compound	symmetry	case	functional	work function [eV]
B2 IrAl (211)	Pm-3m	-	DFT-r2SCAN	4.86
Rh2P	Fm-3m	(111) surface	r2SCAN+rVV10	4.76